First-principles data

formula & case & functional & remark & result \\
\hline
fluorinated ZnO(10-10) (wurtzite, rearranged, with F) following O → 2 F substitution at 4.5 sites/nm² & removal of one surface atom as ZnF2(g), lateral cell area of 1.34 nm² & RPBE//r2SCAN+rVV10 & not checked against measurements; a rebuilt layer, which a real surface needn't reach; an upper bound & lowest removal energy found among the sites, with any ligands supplied by the surface 1.36 eV \\
wurtzite GaN co-doped with Mg (25% of cation sites) and Zr (25% of cation sites) & unstressed, disorder represented by a single Ga$_{24}$Mg$_{12}$Zr$_{12}$N$_{48}$ quasirandom cell & HSE06 hybrid DFT & not checked against measurements & kt² 23.3 % \\
fcc Cu(100) with 10.8 nm⁻² of O, randomly deposited and then annealed & mean over 2 configurations, 102 Å² surface unit cell & LAK + Boltzmann transport & the same calculation in r2SCAN missed its lab check; some of the deposited atoms didn't stay & fraction of drift momentum lost in surface scattering, 1 - p (0 if specular) 0.502; (ρ$_{film}$ − ρ$_0$)·t/2 for a thick film with two identical surfaces 5.72 μΩ cm nm \\
Si(100)-(2×1), with one H on each dimer atom & Cl atom (bonded to Si of the surface) of reacted SOCl2 (split into ClOS (on Si) and Cl (on Si)), coverage 0.85 per nm² & r2SCAN+rVV10 & other products may be lower & chlorine–silicon bond distance to the surface 2.08 Å; height h above the top non-H atom of the adsorbate-free slab 2.0 Å \\